Calculated properties

Calculations on Y on Hf's site next to Y on Hf's site in HfO2 (Pca21) (charge -1, spin 1/2, about C1 symmetry, nucleus: Hf with 7 O at 2.03 to 2.28 Å, 4.51 Å from the atom with the most spin) with DFT-HSE06 (remark: this charge is never the stable one; the electron may be partly the host's own; the isotropic part lacks core polarization) yield a ¹⁷⁷Hf Fermi contact hyperfine interaction of 2.55 MHz and a ¹⁷⁷Hf dipolar HFC A$_{dip}$ (A∥ = A$_{iso}$ + 2A_dip) of 2.18 MHz. Calculations on a zirconium-site vacancy in zircon-type ZrSiO$_4$ (charge -1, spin 1/2, about C1 symmetry, nucleus: O with 1 Si at 1.63 Å and 2 Zr at 2.13 to 2.34 Å, 2.76 Å from the atom with the most spin) with DD-PBE0 on HSE06 geometries (remark: this charge is never the stable one; the state is in doubt) yield a Fermi contact hyperfine coupling a$_{iso}$ of ¹⁷O of -6.28 MHz, an electron–nuclear dipolar coupling constant T for ¹⁷O (A∥ = A$_{iso}$ + 2T) of -5.41 MHz and a Voronoi spin population of the atom of 0.028 electrons. With DFT-HSE06, we obtain for the complex formed by a scandium dopant on an aluminum site and a hafnium dopant on an aluminum site in AlN (aluminum nitride) (charge 0, spin 1/2, about C1 symmetry, nucleus: Al with 4 N at 1.84 to 1.91 Å, 3.14 Å from the atom with the most spin) (remark: the isotropic part lacks core polarization) a ²⁷Al Fermi contact coupling A$_{iso}$ of 16.8 MHz and a b(²⁷Al) = (A$_∥$ − A$_{iso}$)/2 of 0.80 MHz. Calculations on the gas-phase reaction PtI2 → PtI + I with a collision-limit estimate on CCSD(T)//PBE0-D3(BJ) with Lindemann falloff (remark: not checked against measurements; a large T1 diagnostic; the program warned about an electronic state; spin-orbit coupling is treated only roughly) yield a log k upper limit (base 10, k in s⁻¹) at 300 °C and 100 Pa N$_2$ of -10.1. With RPBE//rev-vdW-DF2, we obtain for CH$_2$OH on Br-precovered Mo(321) (6.3 Br/nm²) (1.11 nm² cell) (remark: the same calculation in rev-vdW-DF2 missed its lab check on clean surfaces; the layer rearranges into a higher form than its reference, and a lower one may exist) a formation energy relative to CH$_4$(g), H$_2$O(g) and H$_2$(g) of 2.16 eV and a change in adsorption energy relative to the clean surface (positive = weaker binding) of 1.18 eV. Calculations on an O atom (neighbours Ga at 1.83 Å (which has 4 O), Ga at 1.85 Å (4 O), Zn at 1.97 Å (4 O)) in amorphous GaZnO_x (Ga/Zn = 2/1) (defect-free, quenched sample 5) with r2SCAN ΔSCF (remark: not checked against measurements; a learned potential made the glass) yield an O 1s binding energy relative to the average for oxygen in the defect-free film of 0.07 eV. Calculations on AlN with dual cation substitution by B (4.17%) and Y (4.17%) in the layered-hexagonal (h-BN-type) phase, layers held planar (stress-free, one quasi-random Al44B2Y2N48 cell) with r2SCAN+rVV10 yield a V/N$_{cation}$ of 19.81 Å^3 and a lattice parameter ratio c/a of 1.295. With HISS, we obtain for a Si vacancy near the interface of SiO2 on 4H-SiC(11-20) (3.8 Å into the 4H-SiC from interface 1, at a site bonded to 4 C) (remark: one site in one model; the defect moves or rebonds away from this site; the same calculation in HSE06 missed its lab check) a spacing of the (q/q−1) and (q+1/q) charge transition levels, U_eff = ε(q/q−1) − ε(q+1/q), at q = +1 of 1.06 eV, a spacing of the (q/q−1) and (q+1/q) charge transition levels, U_eff = ε(q/q−1) − ε(q+1/q), at q = 0 of -0.19 eV and a spacing of the (q/q−1) and (q+1/q) charge transition levels, U_eff = ε(q/q−1) − ε(q+1/q), at q = -1 of 0.70 eV. With harmonic transition-state theory on rev-vdW-DF2, we obtain for the elementary step *Al(C$_2$H$_5$)(acac) → *Al(C$_2$H$_5$) + *acac on the Al/Ru termination of RuAl(110) (acac: acetylacetonate) (remark: this method missed its lab check on barriers; DFT didn't follow the whole path) a log10 of the forward rate constant in s⁻¹ at 200 °C of 4.4, a log10 of the forward rate constant in s⁻¹ at 300 °C of 6.1, a log10 of the forward rate constant in s⁻¹ at 400 °C of 7.4 and a log₁₀(k_−1/s⁻¹), reverse step, per site with θ = 1 for each reacting adsorbate, T = 300 °C of 10.6. With r2SCAN+rVV10, we obtain for Zr(NMe2)4 adsorbed on bare TiN(111), ending in Ti (coverage 0.68 per nm², intact) (remark: the slab's magnetism is unchecked; the slab's magnetism is probably much exaggerated; at best metastable, as a reacted form is lower in r2SCAN+rVV10) an adsorbate-induced work-function shift, Δφ of -1.36 eV and a magnitude of the net Hirshfeld spin moment on the adsorbate of 0.76 μ_B. Calculations on Li migration by the vacancy mechanism in IrAl (Pm-3m) (on Al's site, paired with a vacancy of Al) with optB86b-vdW on r2SCAN geometries (remark: not checked against measurements; may not be converged with the cell's size) yield a solute–vacancy binding energy (positive = attractive) of -0.28 eV. Calculations on the reaction Hf-O + HBr → Hf-Br + H-O of one molecule with one Hf-O bond in vitreous HfSiO$_4$ (at one 2.01 Å bond picked for a low transition state, with the attacked Hf bonded to 6 O, and the leaving O to 1 Si and 1 Hf at an angle of 103° to the bond) with rev-vdW-DF2 on r2SCAN+rVV10 geometries (remark: the same calculation in r2SCAN+rVV10 missed its lab check on reaction energies; a learned potential made the glass; other bonds change too; the search is unsure in glasses with a metal; the molecule falls apart with no barrier; the attacked bond doesn't fully break) yield a reaction energy relative to the gas-phase molecule and the pristine glass (negative = exothermic) of -0.61 eV.